Computed values

| Compound | Case | Functional | E(cation, optimized) − E(cation, neutral geometry) [eV] | Change in anion energy upon geometry optimization from the neutral structure [eV] |
|---|---|---|---|---|
| gaseous Co(CF3)(CO)4 | name: tetracarbonyl(trifluoromethyl)cobalt | ωB97M-V//ωB97X-D3(BJ) | -0.88 | -0.70 |